First-principles data

formula; space group; system; theory; remark; result
Mo (molybdenum); #229; freestanding 1.1 nm (100) film, 7 atomic layers thick, top surface covered by an ordered hydrogen overlayer at 10.1 atoms nm⁻², T = 300 K, current ∥ [011]; RPBE on rescaled r2SCAN geometries; "not checked against measurements; for the clean film: functionals differ widely on its moments"; ratio to the clean film's ballistic conductance (along the same crystal direction) 0.840
gaseous Mo(CO)4(NMe3)⁺; -; doublet, rearranged, cation of: tetracarbonyl(trimethylamine)molybdenum; ωB97X-D3(BJ); -; "Hirshfeld charge on the Mo atom 0.37 e; Hirshfeld spin population on the Mo atom 0.68"